Calculated properties

Randomly placed interstitial H atoms in W [Im-3m] (12.0 per 100 lattice sites) was studied in DFT-PBEsol, where its typical nearest-neighbour H–H separation equals 2.97 Å, its typical d$_{NN}$(H→W) equals 1.83 Å and its typical nearest-neighbour W–W separation equals 2.69 Å. A random distribution of H on the C sublattice of TaC [Fm-3m] (concentration 6% on the carbon sublattice, 2.9 per 100 sites overall) was studied in DFT-PBEsol, where its typical nearest-neighbour H–H separation equals 4.64 Å, its typical d$_{NN}$(H→C) equals 3.08 Å, its typical d$_{NN}$(H→Ta) equals 2.21 Å, its typical nearest-neighbour C–C separation equals 3.13 Å, its typical d$_{NN}$(C→Ta) equals 2.20 Å and its typical nearest-neighbour Ta–Ta separation equals 3.10 Å. Within DFT-PBEsol, randomly distributed H interstitials in Co [P6$_{3}$/mmc] (3.1 for every 100 sites of the host lattice, starting from ferromagnetic order) is found to have a typical nearest-neighbour H–H separation of 4.82 Å, a typical d$_{NN}$(H→Co) of 1.76 Å and a typical nearest-neighbour Co–Co separation of 2.43 Å. Within DFT-PBEsol, a random distribution of H on the N sublattice of W$_{2}$N [I4$_{1}$/amd] (concentration 19% on the nitrogen sublattice, 6.2 per 100 sites overall) is found to have a typical nearest-neighbour H–H separation of 3.93 Å, a typical d$_{NN}$(H→N) of 2.91 Å, a typical d$_{NN}$(H→W) of 1.99 Å, a typical nearest-neighbour N–N separation of 2.83 Å, a typical d$_{NN}$(N→W) of 2.10 Å and a typical nearest-neighbour W–W separation of 2.73 Å.